[r²SCAN+rVV10] triclinic C7H12N2O3 (space group P-1, triclinic): mean Bader charge (C) = 0.68 e, mean Bader charge (H) = 0.15 e, mean Bader charge (O) = -1.28 e, mean Bader charge (N) = -1.34 e
[r²SCAN+rVV10] C6H10N4 (space group P21/c): mean Bader charge (C) = 0.24 e, mean Bader charge (H) = 0.34 e, mean Bader charge (N) = -1.21 e
[DFT-r2SCAN] orthorhombic Pt6NbTi5 (space group Cmmm, orthorhombic): mean Bader charge (Ti) = 1.40 e, mean Bader charge (Nb) = 1.02 e, mean Bader charge (Pt) = -1.34 e
[DFT-r2SCAN] monoclinic MnZr2Ge2 (space group C2/m, monoclinic): mean Bader charge (Zr) = 1.33 e, mean Bader charge (Mn) = 0.10 e, mean Bader charge (Ge) = -1.38 e
[DFT-r2SCAN] RhAl4Ge (space group I41/amd): mean Bader charge (Rh) = -4.41 e, mean Bader charge (Al) = 1.74 e, mean Bader charge (Ge) = -2.53 e
[DFT-r2SCAN] rhombohedral Ti3NiTe6 (space group R-3, rhombohedral): mean Bader charge (Ni) = 0.27 e, mean Bader charge (Ti) = 1.45 e, mean Bader charge (Te) = -0.77 e
[DFT-r2SCAN] hexagonal TiMg15 (space group P-6m2, hexagonal): mean Bader charge (Mg) = 0.35 e, mean Bader charge (Ti) = -5.12 e
[DFT-r2SCAN] tetragonal AgPd5Ge (space group P4/mmm, tetragonal): mean Bader charge (Pd) = -0.15 e, mean Bader charge (Ag) = 0.15 e, mean Bader charge (Ge) = 0.61 e
[DFT-r2SCAN] orthorhombic PdSrBa14 (space group Amm2, orthorhombic): mean Bader charge (Ba) = 0.18 e, mean Bader charge (Sr) = -0.65 e, mean Bader charge (Pd) = -1.85 e
[DFT-r2SCAN] tetragonal TaInSr2O6 (space group I4/m, tetragonal): mean Bader charge (Sr) = 1.64 e, mean Bader charge (In) = 1.99 e, mean Bader charge (Ta) = 3.00 e, mean Bader charge (O) = -1.38 e
[DFT-r2SCAN] tetragonal Ru2ZrY (space group P4/mmm, tetragonal): mean Bader charge (Y) = 1.52 e, mean Bader charge (Zr) = 1.50 e, mean Bader charge (Ru) = -1.51 e
[r²SCAN+U] BaSrInWO6 (space group C2/c): mean Bader charge (Ba) = 1.58 e, mean Bader charge (Sr) = 1.64 e, mean Bader charge (In) = 1.99 e, mean Bader charge (W) = 2.85 e, mean Bader charge (O) = -1.34 e
[r²SCAN+U] triclinic Mg3Mn5O16B4 (space group P1, triclinic): mean Bader charge (Mg) = 1.77 e, mean Bader charge (Mn) = 1.79 e, mean Bader charge (B) = 2.41 e, mean Bader charge (O) = -1.49 e
[DFT-r2SCAN] tetragonal GaPd8 (space group I4/mmm, tetragonal): mean Bader charge (Pd) = -0.10 e, mean Bader charge (Ga) = 0.77 e
[DFT-r2SCAN] Ca3Al11 (space group Immm): mean Bader charge (Ca) = 1.30 e, mean Bader charge (Al) = -0.36 e
[r²SCAN+rVV10] rhombohedral La2GeTe (space group R-3m, rhombohedral): mean Bader charge (La) = 1.58 e, mean Bader charge (Ge) = -1.86 e, mean Bader charge (Te) = -1.30 e
[DFT-r2SCAN] monoclinic Pd9SrGe3 (space group C2/m, monoclinic): mean Bader charge (Sr) = 1.41 e, mean Bader charge (Pd) = -0.28 e, mean Bader charge (Ge) = 0.36 e
[DFT-r2SCAN] monoclinic Pd7Ca3P4 (space group C2/m, monoclinic): mean Bader charge (Ca) = 1.40 e, mean Bader charge (Pd) = -0.30 e, mean Bader charge (P) = -0.53 e
[DFT-r2SCAN] monoclinic InBiO4 (space group P2/c, monoclinic): mean Bader charge (Bi) = 2.63 e, mean Bader charge (In) = 2.04 e, mean Bader charge (O) = -1.17 e
[DFT-r2SCAN] SrIn2GeSi (space group P3m1): mean Bader charge (Sr) = 1.40 e, mean Bader charge (In) = 0.36 e, mean Bader charge (Ge) = -1.08 e, mean Bader charge (Si) = -1.04 e
[DFT-r2SCAN] cubic IrCo4Nb (space group F-43m, cubic): mean Bader charge (Nb) = 1.33 e, mean Bader charge (Co) = -0.07 e, mean Bader charge (Ir) = -1.04 e
[r²SCAN+rVV10] orthorhombic Eu2KCsI6 (space group Amm2, orthorhombic): mean Bader charge (Cs) = 0.85 e, mean Bader charge (K) = 0.88 e, mean Bader charge (Eu) = 1.46 e, mean Bader charge (I) = -0.78 e
[DFT-r2SCAN] hexagonal ZnRhZr (space group P-62m, hexagonal): mean Bader charge (Zr) = 1.60 e, mean Bader charge (Rh) = -1.46 e, mean Bader charge (Zn) = -0.15 e
[DFT-r2SCAN] CaHf7O15 (space group P1): mean Bader charge (Ca) = 1.61 e, mean Bader charge (Hf) = 2.73 e, mean Bader charge (O) = -1.38 e